First-principles data

| Formula | Space group | Case | Theory | Result |
|---|---|---|---|---|
| wurtzite GaN | P63mc | O on N's site, charge +1 | DFT-PBEsol | O–Ga distance to the 3 nearest Ga neighbors 2.03 Å; force constant k of the O–Ga stretch (3 nearest Ga atoms) 2.6 eV/Å²; d(O–Ga) for the 4th nearest Ga atom 2.04 Å; k<sub>stretch</sub>(O–Ga) for the 4th nearest Ga 2.2 eV/Å² |
| beta-gallium(III) oxide | C2/m | threefold-coordinated O site with two tetrahedral Ga neighbors | DFT-PBEsol | O–Ga distance to the 2 nearest Ga neighbors 1.84 Å; force constant k of the O–Ga stretch (2 nearest Ga atoms) 12.2 eV/Å²; interatomic distance r(O–Ga) to the 3rd closest Ga atom 1.94 Å; O–Ga stretching force constant for the 3rd nearest Ga atom 5.6 eV/Å² |